Cd3 Te4 Zn1 (space group P3m1, No. 156); DFT (PBEsol); cell volume per atom 32.6 Å³/atom